DFT-PBEsol gives neutral v_Ca in Pd9MnCa2 (space group #123) (24-atom supercell, referenced to the pure elements) an energy of formation of 3.88 eV.

DFT-HSE06 predicts that Ni substituting for Sn in chalcopyrite CdSnP2 (space group I-42d) (1 in 8) has an energy of substitution of 2.18 eV.

DFT-HSE06 gives a (10-11)-oriented surface of Sn4PdIr2 (space group #166) (d_slab = 7.2 Å) an electron work function of 4.40 eV.

DFT-r2SCAN predicts that Pt_Mg in MgSiO3 ilmenite (1/8 substitution) has a lattice constant a of 4.747 Å, a length of lattice vector c of 13.81 Å, a ⟨dNN⟩ (dopant site, 6-fold coordination) of 2.201 Å and a relative change in mean atomic volume of 2.526 %.

DFT-PBEsol gives Hf_Sc (16-fold site) in Pt7Sc3Si4 (space group #2) (1/6 substitution) a density of states within about 0.4 eV of the Fermi energy of 0.488 states/eV per atom.

AM05 predicts that Pb_Al in Al4RhIr3 (space group #139) (1/16 substitution) has a density of states within about 0.4 eV of the Fermi energy of 0.261 states/eV per atom.

vdW-DF-C09 predicts that a (010)-oriented surface of GaCuAu4 (space group #65) (d_slab = 16.3 Å) has a density of states within about 0.2 eV of the Fermi energy of 0.268 states/eV per atom.

Measurements on undoped Mg2SiO4 (forsterite, Pnma) find a band gap of 8.7 eV (300 K, normal-incidence specular reflectance). r2SCAN+rVV10 gives Co_Mg (site 2 of 2) in Mg2SiO4 (space group #164) (1/12 substitution) a computed widest DOS gap near the Fermi level EF of 1.855 eV and a computed HOMO-LUMO energy gap ΔEHL of 1.855 eV.

DFT-r2SCAN gives Sn_V in Cu3Au-type Ir3V (1/8 substitution) a lattice constant a of 3.827 Å, a ⟨dNN⟩ (dopant site, 12-fold coordination) of 2.779 Å and a relative change in mean atomic volume of 1.422 %.

DFT-HSE06 predicts that the (110) surface of Ba2LuWO6 (space group Fm-3m) (5.9 Å film) (remark: doubtful: it includes the strain energy of another functional's geometry) has a surface energy per unit area of 1.07 J/m2.

DFT-r2SCAN gives a (11-20)-oriented surface of Sc2SeS (space group #194) (d_slab = 9.2 Å) a nearest-neighbor distance averaged over all atoms of 2.525 Å, a z_max − z_min of the slab's atomic positions of 7.790 Å and a minimum distance between any two atoms of 2.434 Å.

DFT-HSE06 predicts that a (0001)-oriented slab of Co2Ir2Ru (around 10 Å in thickness, indices relative to the ordered structure's axes, outermost Ir exchanged for Cu) has a computed band gap of 0.00 eV.

DFT-HSE06 gives the (11-20) surface of CoRhF6 (space group R-3) (12.4 Å film) a computed band gap of 1.19 eV.

DFT-PBEsol gives Se_O (site 1 of 3) in SnSr2O4 (space group #138) (1/16 substitution) an energy of substitution of 4.71 eV.

r2SCAN+SOC predicts that neutral v_Pd (site 5 of 5) in Pd14TiZr (space group #123) (32-atom supercell, referenced to the pure elements) (remark: doubtful: it includes the strain energy of another functional's geometry) has an energy of formation of 1.60 eV.

r2SCAN+SOC gives a neutral La vacancy (14-fold site) in La3Rh2 (space group R-3) (30-atom cell) a density of states within about 0.4 eV of the Fermi energy of 0.705 states/eV per atom.

DFT-PBEsol predicts that Sn2AuSr (space group #63) has a ΔEf of -0.61 eV atom⁻¹.

DFT (LDA) predicts that Cl_P in chalcopyrite CdGeP2 (1/16 substitution) (remark: doubtful: it includes the strain energy of another functional's geometry) has an energy of substitution of 0.10 eV.

DFT-PBEsol predicts that In substituting for Cu in CuBC4N4 (space group P-43m) (1 in 4) (remark: doubtful: the result may have an error that comes from the set-up or the analysis) has a largest on-site spin moment of 0.070 μ_B.

DFT-PBEsol predicts that a 2D sheet of GaIn3Te3Se (remark: doubtful) has an ionization potential (IP) of 5.33 eV.

DFT-HSE06 predicts that the (110) surface of TiV5 (space group C2/m) (14.5 Å film) has a computed band gap of 0.00 eV.

SevenNet-0 (machine-learned potential) gives PbSnTi4Ta2 (space group #5) a cell volume per atom of 18.5 A^3/atom.

PET-OMat-S (machine-learned potential) predicts that Ni6Cu7Al (space group Amm2) has a K0 of 167 GPa.

DFT-PBEsol gives neutral v_Sb (next to 1 Al and 3 In) in Al2InAs2Sb (space group #156) (48-atom supercell) (remark: doubtful: the moment doesn't fit the electron count, so bands are partly filled on this k-mesh) a total spin moment ms of the cell of 0.742 μ_B and a largest on-site spin moment of 0.071 μ_B.

HSEsol gives a (11-20)-oriented surface of CrRbSe2 (space group #164) (d_slab = 3.8 Å) a magnetic moment per atom of 0.75 μB/atom.

r2SCAN-L gives Sn2TeSeO10 (space group C2) an optical transition energy (median) of 8.172 eV.

rev-vdW-DF2 predicts that Al substituting for B in BaPt4B4 (space group I4/m) (1 in 12) has a density of states within about 0.4 eV of the Fermi energy of 0.262 states/eV per atom.

DFT-PBEsol gives a (110)-oriented surface of RuB (space group #109) (d_slab = 9.0 Å) a computed band gap of 0.00 eV.

optPBE-vdW predicts that neutral v_Ir (next to 12 Ir) in AlIr7 (space group #225) (32-site supercell, μ_Al at the Al-rich limit) (remark: doubtful) has an energy of formation of 2.03 eV.

DFT-PBEsol predicts that a (111)-oriented slab of Zn2Pd6B (around 9 Å in thickness, indices relative to the ordered structure's axes, outermost Pd exchanged for Ni) (remark: doubtful) has a density of states within about 0.2 eV of the Fermi energy of 0.818 states/eV per atom.

AM05 predicts that BiTi4N2S (space group #187) has a density of states within about 0.4 eV of the Fermi energy of 0.536 states/eV per atom.

DFT-r2SCAN gives In_Pb in Zn2CdPbSe4 (space group #82) (1/4 substitution) a computed widest DOS gap near the Fermi level EF of 0.381 eV and a computed HOMO-LUMO energy gap ΔEHL of 0.000 eV.